DFT results

the lanthanum platinum silicide LaPt2Si2 in P4/nmm was studied in r2SCAN, where its plasma frequency ωp equals 4.56 eV, its Fermi velocity vF (rms) equals 5.34 ×10⁵ m/s, its product of electrical resistivity ρ and carrier mean free path λ equals 13.5 ×10⁻¹⁶ Ω m², its plasma frequency along the direction where it is lowest equals 2.37 eV, its largest principal plasma frequency equals 5.33 eV and its figure of merit ρλ along the optimal transport axis equals 10.1 ×10⁻¹⁶ Ω m².
Ba2Sr6Ca3 in Immm was studied in r2SCAN, where its volume magnetization μ0M equals 0.006 T and its spin polarization at the Fermi level equals 4 %.
NaCuAlF6 in C2/c was studied in r²SCAN+U, where its 3d-projected electron count per Cu site in the occupied bands equals 9.1, its copper 3d band centre (filled states only, valence band top at zero) equals -2.98 eV, its 3p-projected electron count per Al site in the occupied bands equals 0.5, its aluminum 3p band centre (filled states only, valence band top at zero) equals -4.36 eV, its 2p-projected electron count per F site in the occupied bands equals 5.7 and its fluorine 2p band centre (filled states only, valence band top at zero) equals -3.13 eV.
BaLuFe4O7 in P21 was studied in r²SCAN+U, where its avg. Bader vol. (Ba) equals 24.0 Å3, its avg. Bader vol. (Lu) equals 12.0 Å3, its avg. Bader vol. (Fe) equals 10.8 Å3 and its avg. Bader vol. (O) equals 14.1 Å3.